Computed values

According to AM05, RuNiAg2Al6 [Amm2] has a DOS near E_F (about ±0.2 eV) of 0.341 states/eV per atom. According to r2SCAN, RuTeSe [No. 10] has a volumetric mass density of 8.123 g/cm3, a mean NN distance of 2.543 angstrom, a lattice constant a of 5.162 angstrom, a lattice parameter b of 3.914 angstrom, a lattice parameter c of 6.235 angstrom and an angle β between the conventional lattice vectors a and c of 92.98 °. According to HSE06+D3(BJ), Hf₃TiS₄Se₄ [No. 164] ((0001) biaxial strain, ε = +1%) has a computed band gap of 0.63 eV. According to SevenNet-l3i5 (machine-learned potential), Na₄GaCl₅ [No. 12] ((001) biaxial strain, ε = -1%) has an atomic volume of 23.9 Å^3/atom. According to DD-RSH-CAM, Cu₂GaAlS₂Se₂ [No. 5] has a computed band gap of 2.59 eV. At the LDA level, NpB₆ [No. 123] shows a formation energy of -0.17 eV per atom. At the HSEsol level, P₄Se₂S₃ [No. 15] (constrained to the As₄Se₂S₃ lattice) shows a threshold energy for strong absorption (10 per micrometer) of 2.057 eV, a reflectivity R(λ = 589 nm) of 31.59 %, a n(589 nm) of 3.434, a n(193 nm) of 2.241 and an extinction coefficient k at 193 nm of 1.505. According to HSE06, Fe₇Co [No. 225] has a computed band gap of 0.00 eV. At the r2SCAN+rVV10 level, Tl2Sc2Bi2S [I4/mmm] shows a DOS near E_F (about ±0.2 eV) of 0.184 states/eV per atom. According to r2SCAN, Pb₆S₂SeTe₃ [No. 12] has a formation energy of -0.58 eV per atom. According to r2SCAN, Ti₂NiSi₂ [No. 127] has a volumetric mass density of 5.093 g/cm3, a mean NN distance of 2.398 angstrom, a lattice constant a of 5.964 angstrom, a lattice parameter c of 3.861 angstrom and a mean Ni-site bond distance (CN = 4) of 2.309 angstrom. At the HSE06 level, KRb₃Li₄Te₄ [No. 107] ((001) biaxial strain, ε = -1.5%) shows an atomic volume of 31.4 Å^3/atom.